Compound	System	Theory	Remark	Result
polar o-phase (Pca21) ZrO2 (010) film with 6 layers of metal ions and vacuum on both sides	top and bottom surfaces each with 1 adsorbed H2O per 27 Å² cell, polar direction c	HSE06 on r²SCAN+rVV10 geometries	not checked against measurements; sensitive to the arrangement of H; the k-mesh can miss a band edge	χ (bulk CBM, two-surface average) 2.21 eV
freestanding HfO2 membrane with (-111) faces and 5 cation layers, derived from the monoclinic P21/c polymorph	F substituted for O at 2 F per O, 4 O replaced per 44 Å² on each face	one-shot HSE06 on r²SCAN+rVV10 orbitals and geometries	not checked against measurements; the k-mesh can miss a band edge	χ (bulk CBM, two-surface average) 4.95 eV
polar o-phase (Pca21) Hf0.5Zr0.5O2 (001) film with 8 layers of metal ions and vacuum on both sides	[001] polar axis, Hf and Zr on alternating atomic planes, adsorption of 2 H2O per face plus transfer of 1 H⁺ from the positive to the negative face in each 26 Å² cell	HSE06 on r²SCAN+rVV10 geometries	not checked against measurements; sensitive to the arrangement of H; the k-mesh can miss a band edge	EA (bulk band edge, positive polar face) 1.18 eV; electron affinity (EA) based on the bulk conduction band edge, on the face with negative polarisation charge 0.30 eV
a free-standing (110) film of 12 cation layers cut from anatase (I41/amd) TiO2	bare	HSE06 on r²SCAN+rVV10 geometries	not checked against measurements; the k-mesh can miss a band edge	χ (bulk CBM, two-surface average) 4.34 eV